DFT results

With HSE06, we obtain for the (11-20) face of SrBaSbI (R3m) (4.9-Å-thick slab) an ionization potential of 3.90 eV.